compound & case & theory & remark & solute binding energy relative to a substitutional site in bulk Al$_{3}$Sc, negative if bound [eV] \\
\hline
Cu substituting for Al at the Σ3 (112)[1-10] symmetric tilt grain boundary in L12 Al3Sc & substituting on the most compressed Al site, one solute atom per 1.64 nm² & r2SCAN & not checked against measurements & -0.03 \\